Calculated properties

r²SCAN predicts that KLi2Bi (Pmmn) has a hole mass (harmonic mean over directions) of 0.267 m_e. rMGGAC gives K2MgSiTe4 (I-4) (remark: doubtful) a hole mass (harmonic mean over directions) of 0.962 m_e. r²SCAN predicts that ordered SrSe0.25S0.75 (Cmmm) has a hole mass (harmonic mean over directions) of 0.541 m_e and a highest zone-centre vibration of the computed cell of 237.6 cm⁻¹. r²SCAN gives mercuric cyanamide (I-42d) a hole mass (harmonic mean over directions) of 1.165 m_e. r²SCAN predicts that Ba4Tl3InP4 (Cm) has a hole mass (harmonic mean over directions) of 0.517 m_e. r²SCAN gives MgGaBi (F-43m) a hole mass (harmonic mean over directions) of 0.076 m_e. r²SCAN gives Mg2Zn2CdO5 (Cm) a hole mass (harmonic mean over directions) of 1.305 m_e, a highest zone-centre vibration of the computed cell of 587.4 cm⁻¹ and an energy of mixing from Mg2Zn3O5 and Mg2Cd3O5 in the Imm2 structure of 4.467 meV/atom. rVV10 predicts that PbBi2S4 (R-3m) has a hole mass (harmonic mean over directions) of 0.418 m_e, a shear modulus (Hill average) of 23.85 GPa, a Young's modulus (Hill average) of 60.04 GPa, an elastic constant C11 of 90.89 GPa and an elastic constant C12 of 27.47 GPa.